Calculations on a Si vacancy with added 4 H near the interface of nitrided SiO2 on 4H-SiC(11-20) (2.2 Å into the 4H-SiC from interface 1) with HISS (remark: one site in one model; the defect moves or rebonds away from this site; not checked against measurements) yield a binding energy of 4 H relative to free atoms (positive = bound), in charge state +2 before and after of 12.93 eV and a binding energy (positive if bound) relative to 4 free H atoms (Fermi level at the VBM of 4H-SiC) of 13.12 eV.

Calculations on a Si vacancy with added 4 H near the interface of SiO2 on Si(001) (model 3) (located in Si, interface 1 at a distance of 3.4 Å) with HISS (remark: one site in one model; a nearby site is lower; a lower state of another sort isn't counted; includes a wider rearrangement of the stack; not checked against measurements) yield a binding energy of 4 H relative to free atoms (positive = bound), in charge state 0 before and after of 12.43 eV, a binding energy (positive if bound) relative to 4 free H atoms (Fermi level at the VBM of Si) of 12.43 eV and a binding energy (positive if bound) relative to 4 free H atoms (Fermi level at mid-gap of Si) of 12.43 eV.